NbIrNiAl (F$\bar{4}$3m); HSE06; enthalpy of formation -0.64 eV/atom
cubic CaZrF$_{6}$ (Fm$\bar{3}$m); PET-MAD-S 1.6 (machine-learned potential); enthalpy of formation -4.13 eV/atom
PtCu2Ga (P4/mmm); r2SCAN-L; enthalpy of formation -0.30 eV/atom
Hf$_{2}$TiSe$_{6}$ (R$\bar{3}$); HSE06+D3(BJ); enthalpy of formation -1.45 eV/atom
Na$_{2}$BaSnBr$_{6}$ (R3); rev-vdW-DF2 (remark: doubtful: it includes the strain energy of another functional's geometry); enthalpy of formation -1.74 eV/atom
Pt5SiP (P4/mmm); HSE06; enthalpy of formation -0.48 eV/atom
Sb$_{2}$ScAlO$_{6}$ (R3m); r2SCAN+rVV10; enthalpy of formation -2.45 eV/atom
TiO$_{2}$ (C2/m); SevenNet-l3i5 (machine-learned potential); enthalpy of formation -3.01 eV/atom; vs expt.: TiO2 (rutile, P42/mnm): formation enthalpy -218 kcal/mol
In$_{3}$P$_{2}$As (P$\bar{4}$m2); SCAN+rVV10; enthalpy of formation -0.30 eV/atom
Ta$_{2}$W$_{2}$Cu (I4/mmm); LDA; enthalpy of formation 0.07 eV/atom
antiperovskite Mn$_{3}$CuN; r2SCAN (remark: not the ground state); enthalpy of formation -0.34 eV/atom
HfTi$_{3}$Ge$_{2}$ (I4mm); LDA; enthalpy of formation -0.70 eV/atom
Na2ScGaS4 (I-4); r2SCAN; enthalpy of formation -1.47 eV/atom
Al$_{2}$InBNP$_{3}$ (Cm); PBEsol; enthalpy of formation -0.32 eV/atom
Ta8SiGe3 (P422); HSE06; enthalpy of formation -0.47 eV/atom
CsLiPdO2 (C2/m); PBEsol; enthalpy of formation -1.13 eV/atom